DFT (PBEsol) gives Hf3FeRh2 [P4/mmm] (+2.4% biaxial strain in the (001) plane, other dimensions held) a density of states within about 0.2 eV of the Fermi energy of 0.838 states/eV per atom, a DOS spin polarization near EF of 9.43 %, a maximum atom-resolved spin moment of 0.916 μB and an average in-plane stress (tensile positive) of 7.481 GPa.
rSCAN gives CuNiCo [P3m1] (at 8 GPa) a cell volume per atom of 10.5 Å³/atom.
rev-vdW-DF2 gives hexagonal Pd₂Si a density of states within about 0.2 eV of the Fermi energy of 0.212 states/eV per atom.
rVV10 predicts that TaMo2WTe8 [Imm2] has a cell volume per atom of 27.2 Å³/atom.